Calculated properties

Formula & Case & Method & Refractive index n at 589 nm (below the direct band gap) & Birefringence at 589 nm (if below the direct band gap) \\
\hline
trigonal rubidium hexafluorogermanate & gap: own, wavelength: 589, thickness: 500 & r²SCAN with independent particles and r²SCAN's gap, at 589 nm & 1.48 & 0.011 \\